Calculated properties

Crystal; Symmetry; System; Theory; Remark; Surface energy γ [J/m^2]
CuPt-ordered AlGaAs2; R3m; (11-20) surface, 6.0 Å film; PBEsol; -; 0.80
TiAu2; I4/mmm; (001) surface, 8.5 Å film; PET-OMat-S (machine-learned potential); -; 1.55
Ta₂BP; R3̄m; (112̄0)-oriented surface, 5.0 Å thick film; revPBE; doubtful: it includes the strain energy of another functional's geometry; 2.36
chalcopyrite AgInSe₂; -; (110)-oriented surface, 8.6 Å thick film; PBE+D3; doubtful: it includes the strain energy of another functional's geometry; 0.51
FeTi₂S₄; C2/m; (110)-oriented surface, 9.5 Å thick film; r2SCAN; doubtful: it includes the strain energy of another functional's geometry; 1.01
BiInS₃; P2₁/m; (010)-oriented surface, 7.7 Å thick film; PET-OMat-S (machine-learned potential); -; 0.27
TlInP₂; R3m; (112̄0)-oriented surface, 10.7 Å thick film; SevenNet-l3i5 (machine-learned potential); -; 0.44
HfTiN; Cmmm; (010)-oriented surface, 7.5 Å thick film; PET-OMAD-S (machine-learned potential); -; 2.43
Heusler MnRh₂Ge; Fm3̄m; (110)-oriented surface, 6.4 Å thick film; PW91; doubtful: it includes the strain energy of another functional's geometry; 1.45
rocksalt NaF; -; (001)-oriented surface, 9.3 Å thick film; LDA; doubtful: it includes the strain energy of another functional's geometry; 0.42
V₂TaMoC₄; C2/m; (010)-oriented surface, 6.0 Å thick film; PET-OMAD-S (machine-learned potential); -; 2.97
vacancy-ordered double perovskite Cs2PtBr6; Fm-3m; (110) surface, 7.5 Å film; r2SCAN+D3(BJ)-ATM; -; 0.19